DFT results

Rh₂NdSi₂ (space group No. 139) was studied in r2SCAN meta-GGA, where its fraction of daylight transmitted by a 10-nm-thick film equals 34 %, its energy width ΔE of the hyperbolic window equals 0.00 eV and its average interband ε₂ between 800 and 2500 nm equals 32.
Within r²SCAN+rVV10, BiSr₂As₂ (space group No. 127) is found to have a fraction of daylight transmitted by a 10-nm-thick film of 36 %, an energy width ΔE of the hyperbolic window of 0.19 eV and an average interband ε₂ between 800 and 2500 nm of 26.